According to PBE, Co2GeSi (P4/mmm) has a density of states N(E) averaged over approximately EF ± 0.2 eV of 0.530 states/eV per atom, a ⟨vF⟩ of 3.848 10⁵ m/s, a spin polarisation in the vicinity of the Fermi level of -17.88 % and a largest local magnetic moment (spin contribution) of 0.510 Bohr magnetons.
At the PBE level, ZnPdBaAs2 (C2/m, No. 12) (+1.6% biaxial strain parallel to (001)) shows a density of states N(E) averaged over approximately EF ± 0.2 eV of 0.479 states/eV per atom, a strain energy per atom of 3.481 meV atom⁻¹ and an average in-plane stress (tensile positive) of 1.672 GPa.
At the r2SCAN level, KGdRu2S6 (P4/mmm) shows a density of states N(E) averaged over approximately EF ± 0.2 eV of 0.740 states/eV per atom and a spin polarisation in the vicinity of the Fermi level of -5.34 %.
At the PBE level, SnSi3 (Pmma, No. 51) shows a density of states N(E) averaged over approximately EF ± 0.2 eV of 0.150 states/eV per atom.
According to RPBE, CoAl3 (P4/mmm) has a density of states N(E) averaged over approximately EF ± 0.2 eV of 0.464 states/eV per atom and a ⟨vF⟩ of 5.696 10⁵ m/s.
According to vdW-DF-cx, NbSbBr (P3m1, No. 156) (+1% biaxial strain parallel to (0001)) has a density of states N(E) averaged over approximately EF ± 0.2 eV of 0.809 states/eV per atom, a ⟨vF⟩ of 3.172 10⁵ m/s, a strain energy per atom of 2.454 meV atom⁻¹ and an average in-plane stress (tensile positive) of 1.382 GPa.
According to PBE, cubic CsHgCl3 (Pm-3m) has a density of states N(E) averaged over approximately EF ± 0.2 eV of 0.081 states/eV per atom.
At the revPBE level, CsCl-type MoTa (+1.5% biaxial strain parallel to (111)) shows a density of states N(E) averaged over approximately EF ± 0.2 eV of 0.675 states/eV per atom, a ⟨vF⟩ of 7.062 10⁵ m/s, a strain energy per atom of 6.841 meV atom⁻¹ and an average in-plane stress (tensile positive) of 4.276 GPa.
At the LDA level, tungsten mononitride (P63mc, No. 186) (-1.2% biaxial strain parallel to (0001)) shows a density of states N(E) averaged over approximately EF ± 0.2 eV of 0.650 states/eV per atom and a ⟨vF⟩ of 4.142 10⁵ m/s.
According to PBEsol, Ni2BaAs2 (C2/m, No. 12) ((001) biaxial strain, ε∥ = +1.6%, ε⊥ = 0) has a density of states N(E) averaged over approximately EF ± 0.2 eV of 0.697 states/eV per atom, a strain energy per atom of 4.956 meV atom⁻¹ and an average in-plane stress (tensile positive) of 2.542 GPa.
At the r2SCAN level, Co4NiGe (P-6m2) shows a density of states N(E) averaged over approximately EF ± 0.2 eV of 0.965 states/eV per atom, a spin polarisation in the vicinity of the Fermi level of -63.07 % and a largest local magnetic moment (spin contribution) of 1.909 Bohr magnetons.
At the PBEsol level, CuPbTe2 (P4/mmm, No. 123) shows a density of states N(E) averaged over approximately EF ± 0.2 eV of 0.615 states/eV per atom.
According to r2SCAN, rhodium (Fm-3m, No. 225) has a density of states N(E) averaged over approximately EF ± 0.2 eV of 1.263 states/eV per atom and a ⟨vF⟩ of 6.306 10⁵ m/s.
According to PBE, SnInO3Br (Pmmm, No. 47) ((001) biaxial strain, ε∥ = +2.4%, ε⊥ = 0) (remark: doubtful) has a density of states N(E) averaged over approximately EF ± 0.2 eV of 0.189 states/eV per atom.
According to PBE+D3(BJ), WVSSe3 (P3m1, No. 156) (+1% biaxial strain parallel to (0001)) has a density of states N(E) averaged over approximately EF ± 0.2 eV of 0.205 states/eV per atom, a spin polarisation in the vicinity of the Fermi level of -34.32 %, a largest local magnetic moment (spin contribution) of 0.839 Bohr magnetons, a strain energy per atom of 2.310 meV atom⁻¹ and an average in-plane stress (tensile positive) of 2.138 GPa.
According to PBEsol, NiPtCoFe (Pmmm, No. 47) (+1.6% biaxial strain parallel to (010)) has a density of states N(E) averaged over approximately EF ± 0.2 eV of 0.737 states/eV per atom, a ⟨vF⟩ of 3.588 10⁵ m/s, a spin polarisation in the vicinity of the Fermi level of -42.48 %, a largest local magnetic moment (spin contribution) of 2.860 Bohr magnetons, a strain energy per atom of 5.009 meV atom⁻¹ and an average in-plane stress (tensile positive) of 4.080 GPa.
According to PBE, Ga4SbN3 (P-43m, No. 215) (remark: doubtful) has a density of states N(E) averaged over approximately EF ± 0.2 eV of 0.230 states/eV per atom.
At the r2SCAN level, cadmium telluride (P63/mmc, No. 194) (under 1 GPa) shows a density of states N(E) averaged over approximately EF ± 0.2 eV of 0.154 states/eV per atom and a ⟨vF⟩ of 4.572 10⁵ m/s.
According to PBE+D3, SnMgSb2 (Ima2, No. 46) has a density of states N(E) averaged over approximately EF ± 0.2 eV of 0.461 states/eV per atom.
According to PBEsol, Ni2PdPtSi4 (Pm, No. 6) (+2.25% [010] uniaxial strain, lateral dimensions fixed) has a density of states N(E) averaged over approximately EF ± 0.2 eV of 0.242 states/eV per atom, a strain energy per atom of 4.470 meV atom⁻¹ and a uniaxial stress σ (positive in tension) of 5.174 GPa.
According to PBEsol, Au4C3 (R-3m, No. 166) (under 5 GPa) has a density of states N(E) averaged over approximately EF ± 0.2 eV of 0.423 states/eV per atom.
According to PBE, TiNbSr2O6 (P4/mmm, No. 123) ([001] axis strained uniaxially by +0.8%) has a density of states N(E) averaged over approximately EF ± 0.2 eV of 0.205 states/eV per atom, a strain energy per atom of 0.642 meV atom⁻¹ and a uniaxial stress σ (positive in tension) of 2.194 GPa.
According to optB88-vdW, Cu2ThSi2 (P4/nmm, No. 129) has a density of states N(E) averaged over approximately EF ± 0.2 eV of 0.284 states/eV per atom.
According to PBEsol, B11 TiAg (P4/nmm) (+1.6% biaxial strain in the (110) plane) has a density of states N(E) averaged over approximately EF ± 0.2 eV of 0.504 states/eV per atom, a ⟨vF⟩ of 3.297 10⁵ m/s, a strain energy per atom of 2.734 meV atom⁻¹ and an average in-plane stress (tensile positive) of 1.589 GPa.
According to PBE, NiCo3Te4 (P2/m, No. 10) has a density of states N(E) averaged over approximately EF ± 0.2 eV of 0.917 states/eV per atom.
At the PBEsol level, Ta2NbN3 (Cm) (+1% biaxial strain in the (001) plane) (remark: doubtful) shows a density of states N(E) averaged over approximately EF ± 0.2 eV of 0.056 states/eV per atom.
At the PBEsol level, fluorite-type cobalt disilicide (Fm-3m, No. 225) ((001) biaxial strain, ε∥ = +2%, ε⊥ = 0) shows a density of states N(E) averaged over approximately EF ± 0.2 eV of 0.360 states/eV per atom, a ⟨vF⟩ of 7.220 10⁵ m/s, a strain energy per atom of 12.60 meV atom⁻¹ and an average in-plane stress (tensile positive) of 7.627 GPa.
At the PBEsol level, ZnFePBr (Pm, No. 6) shows a density of states N(E) averaged over approximately EF ± 0.2 eV of 0.657 states/eV per atom and a largest local magnetic moment (spin contribution) of 2.770 Bohr magnetons.
According to LDA, CuSe (P4/nmm) (-0.8% uniaxial strain along [110]) has a density of states N(E) averaged over approximately EF ± 0.2 eV of 0.667 states/eV per atom and a ⟨vF⟩ of 4.796 10⁵ m/s.
According to LDA+SOC, MoTaTe4 (P-6m2, No. 187) has a density of states N(E) averaged over approximately EF ± 0.2 eV of 0.493 states/eV per atom.
At the SCAN level, Ge3Si2C (P3m1, No. 156) (-0.5% biaxial strain parallel to (0001)) shows a density of states N(E) averaged over approximately EF ± 0.2 eV of 0.074 states/eV per atom.
According to PBEsol, a sheet of YCl has a density of states N(E) averaged over approximately EF ± 0.2 eV of 1.569 states/eV per atom.